{"formula": "unsupported (001) nanosheet comprising 6 cationic layers of antipolar Pbca-HfO2", "case": "indexed on a 10.0 × 5.2 × 5.0 Å cell, bare, doped with 2 Y for Hf and 1 O vacancy per 52 Å² cell, dopants in the outermost cation layer", "xc": "r2SCAN+rVV10", "remark": "not checked against measurements", "mean change on doping in the bond vectors of cation layer 1 (counted from the face near the dopants) [Å]": 0.40, "mean change on doping in the bond vectors of cation layer 2 (counted from the face near the dopants) [Å]": 0.10, "mean change on doping in the bond vectors of cation layer 3 (counted from the face near the dopants) [Å]": 0.03, "mean change on doping in the bond vectors of cation layer 4 (counted from the face near the dopants) [Å]": 0.01, "mean change on doping in the bond vectors of cation layer 5 (counted from the face near the dopants) [Å]": 0.00, "mean change on doping in the bond vectors of cation layer 6 (counted from the face near the dopants) [Å]": 0.00}
{"formula": "diamond-cubic Ge", "sg": "Fd-3m", "case": "Bi on Ge's site next to a vacancy of Ge, at the measured lattice, charge -2, spin 1/2, about Cs symmetry, nucleus: Ge with 4 Ge at 2.45 to 2.46 Å, 4.24 Å from the atom with the most spin, mean of 2 alike", "xc": "HSE", "remark": "probably depends on the cell's size; sensitive to the k-mesh", "net spin on the atom (in its Voronoi cell) [electrons]": 0.017, "net s spin on the atom (in its PAW sphere) [electrons]": 0.001, "net p spin on the atom (in its PAW sphere) [electrons]": 0.010}
{"formula": "LaCl3 (10-10) surface", "case": "reaction LaBr* + 2 Cl* → La vacancy + LaCl2Br(g) at a top La atom (originally bonded to 8 Cl), 1.96 nm² cell", "xc": "HSE06-D3(BJ)//r2SCAN+rVV10", "remark": "not checked against measurements", "desorption energy of the etch product [eV]": 5.17}
{"formula": "diamond (C)", "case": "(Al_C–O_C) defect complex, charge -2, spin 1/2, about C1 symmetry, nucleus: Al with 1 O at 1.64 Å and 4 C at 1.81 to 2.21 Å, part of the defect, 2.5 Å from the atom with the most spin", "xc": "HSE", "remark": "the isotropic part lacks core polarization", "principal ²⁷Al hyperfine value (smallest in size) [MHz]": -5.15, "principal ²⁷Al hyperfine value (middle in size) [MHz]": -9.39, "principal ²⁷Al hyperfine value (largest in size) [MHz]": -9.92}
{"formula": "β-Si3N4(0001) with 6.0 NH2 and 6.0 NH per nm²", "case": "reaction Ga-N-H* + SiH2I2 → Ga-N-SiH2I* + HI (next cycle's ligand exchange; following N-H* + GaMe3 → N-GaMe2* + CH4 and then N-GaMe2* + NH3 → N-GaMe(NH2)* + CH4 and then N-GaMe(NH2)* + NH3 → N-Ga(NH2)2* + CH4; the grafted Ga is bonded to one N and one NH2 of the surface), 1.50 nm² cell", "xc": "r2SCAN+rVV10", "remark": "this method missed its lab check on barriers; a higher saddle may lie on the way", "activation barrier (from the adsorbed state) [eV]": 1.45, "transition-state energy (relative to the separated reactants) [eV]": -0.22, "reverse barrier (from an intermediate) [eV]": 1.46, "overall barrier (largest rise from any state to a later one, desorption included) [eV]": 1.51}
{"formula": "(001)-oriented polar orthorhombic Hf0.5Zr0.5O2 (space group Pca2_1) between short-circuited hafnium-terminated HfN(111) electrodes", "case": "8 cation planes thick, ordered alloy, rock-salt HfN strained to fit the film, abrupt single-domain model, polarization counted from cubic fluorite", "xc": "PBEsol on r2SCAN+rVV10 geometries", "remark": "not checked against measurements; the electrode is strained by up to 5.3%; the film became distorted at an interface", "out-of-plane electric field in the film (negative if it opposes the polarization) [MV/cm]": -2.7}
{"formula": "O diffusion along the Σ17 (410)[001] symmetric tilt grain boundary in fcc Cu", "xc": "RPBE", "remark": "the same calculation in r2SCAN missed its lab check", "migration barrier of the interstitial O (along [001]) [eV]": 0.33, "migration barrier of the interstitial O (along [1-40]) [eV]": 1.06}
{"formula": "diffusion of B along the coincidence interface between Cu(111) and Ti-terminated TiN(111)", "case": "matched at 4:3 surface cells, rotated by 30°, TiN strained by -2.4% and -2.4%", "xc": "r²SCAN", "remark": "this method missed its lab check; an idealized interface", "energy of the substitutional B above the most stable state of B there [eV]": 0.32, "energy of the interstitial B above the most stable state of B there [eV]": 0.00}